Computed values

Compound, System, Theory, Remark, Result
an extra Cu atom in porous organosilicate glass (SiCOH) with two methyl groups to three Si, mean over cells' lowest sites, PBEsol on r²SCAN geometries, not checked against measurements; the glass is a bond-switching model, (+/-) CTL above the VBM 3.71 eV
4H-silicon carbide, "Mo replacing Si (Mo_Si), energetically preferred configuration in each charge state", DFT (r2SCAN), not checked against measurements, (+/0) CTL above the VBM 0.86 eV; pressure coefficient of ε(+1/0) − EV 9 meV/GPa; pressure derivative of the (+1/0) level depth below the conduction-band minimum -7 meV/GPa